First-principles data

When F incorporated on the O sublattice (FO) (site 2 of 2) in Ir4KO8 (I4/m, tetragonal) (F doping level: 6.25%) is calculated with PBE, the density of states within about 0.4 eV of the Fermi level is 0.484 states/eV per atom.
We ran PBEsol on Ta substituting for Ti in Ti2AlC MAX phase (P63/mmc) (1 in 16) and found that its density of states within about 0.4 eV of the Fermi level is 0.387 states/eV per atom.
We ran PBE on a neutral vacant N site (VN) (next to 6 Hf) in Zr2Hf2CN3 (P-6m2, hexagonal) (supercell of 32 atoms) and found that its density of states within about 0.4 eV of the Fermi level is 0.279 states/eV per atom.
We ran PBEsol on a neutral vacant Al site (VAl) (site 3 of 5) in Al10MoTi (P312, trigonal) (supercell of 36 atoms) (remark: doubtful) and found that its density of states within about 0.4 eV of the Fermi level is 0.590 states/eV per atom.